Nb4Mo7Au6Si20 (#139) was studied in DFT (r2SCAN), where its K_0 equals 192 GPa. KAcTe2 (R-3m) was studied in r2SCANh, where its calculated band-gap energy equals 2.7 eV. Within DFT (r2SCAN), BaPdPt2(10-1) (#8) is found to have a specific surface energy of 1.1 J m-2. Within DFT (r2SCAN), W8ZnSi (#129) is found to have a net magnetic moment μ of 0.0 Bohr magnetons per atom.